Crystal	Case	Method	Remark	Segregation energy relative to the most stable site in bulk CoSi2 (negative if bound) [eV]
interstitial C at the asymmetric 61.9° grain boundary (1 -5 5)/(-7 -1 1) (Σ17) in fluorite CoSi2	site ranked 3 of 107 from the most stable by a learned potential, 0.99 solute atoms per nm²	RPBE	not checked against measurements; may depend on the cell's size	-0.81